compound & space group & functional & calculated electronic band gap [eV] & experimental value \\
\hline
rhombohedral silver trifluoride & R$\bar{3}$c & PBE & 0.00 & - \\
tetragonal Ba$_2$OTe & P4/nmm & GW (G0W0@HSE06) & 3.45 & optical gap = 3.0 eV (approximate value) \\